Calculated properties

SrPtH2 (R-3m) | r2SCAN | m$_h$* (harmonic average over directions) 0.521 m_0
Sc$_2$Se$_3$ (scandium(III) selenide) (No. 62), biaxial ε$_∥$ = +1.5%, (001) plane | SevenNet-0 (machine-learned potential) | average volume per atom 21.6 Å^3/atom